First-principles data

With HSE06, we obtain for wurtzite Al₀.₇₅Sc₀.₂₅N doped with O (12.5% of anion sites), charge-compensated by cation vacancies (4.17% of cation sites) (stress-free, one quasi-random Al34Sc12N42O6 cell, single domain) (remark: the same calculation in r2SCAN+rVV10 missed its lab check) a piezoelectric modulus d33 of 13.2 pm/V, a piezoelectric modulus d31 of -4.7 pm/V, a piezoelectric modulus d15 of -2.3 pm/V and a film piezoelectric modulus d33,f under substrate clamping, along c of 8.48 pm/V.
Calculations on the reaction HN(CH3)2* → N(CH3)2* + H* on Al/Ni-terminated NiAl(110) with rev-vdW-DF2 (remark: this method missed its lab check) yield an activation energy from the adsorbed reactant of 1.04 eV and a transition-state energy relative to the gas-phase reactant of -0.07 eV.
With B2GP-PLYP-D3(BJ)//ωB97X-D3(BJ), we obtain for the gas-phase dissociation RhCp(C2Me2) → RhCp + MeC≡CMe (C2Me2: 2-butyne) (remark: not checked against measurements) a D_0 of 2.98 eV.
Calculations on one impact of a neutral 25 eV Ar atom on clean Ge(100)-p(2×2) with buckled dimers (incident along the normal, on a line that passes 0.78 Å from Ge 3.0 Å below the top and 1.28 Å from Ge 4.4 Å below the top, slab at 0 K, depths below the host's highest atom, negative above it) with r²SCAN molecular dynamics (remark: one trajectory, not a mean) yield a projectile depth at 39.1 fs of 1.59 Å, a projectile depth at 40.9 fs of 1.70 Å, a projectile depth at 58.5 fs of 2.16 Å, a projectile depth at 102.2 fs of 0.85 Å, a projectile depth at 138.3 fs of -0.93 Å and a projectile depth at 161.5 fs of -2.12 Å.